| Crystal | Method | Remark | Result |
|---|---|---|---|
| Ta_W defect in freestanding single-layer 2H-WS2 at +2% biaxial strain | HSE06 | a lower bound, as the guest's own compounds aren't counted; not checked against measurements | formation energy at q = 0 under tungsten-rich conditions with body-centered cubic tantalum as the Ta source -0.83 eV; formation energy at q = 0 under sulfur-rich conditions with body-centered cubic tantalum as the Ta source -3.53 eV |
| La on Mo's site in free-standing monolayer 2H-MoTe2 | r²SCAN+rVV10 | not checked against measurements | formation energy when neutral (from double-hcp La and bcc Mo) -0.21 eV |
| an adatom of Ni on free-standing monolayer SnS (puckered) | HSE06 | the same atoms are lower as another defect; a hybrid suits the metal reservoir poorly; not checked against measurements | formation energy for charge state q = 0, with μ_Ni from face-centered cubic Ni 1.06 eV |
| Ti_W defect in freestanding single-layer 2H-WSe2 at +2% biaxial strain | r²SCAN+rVV10 | not checked against measurements | E_f(q = 0), μ_Ti = μ(hcp Ti), μ_W = μ(bcc W) -1.12 eV |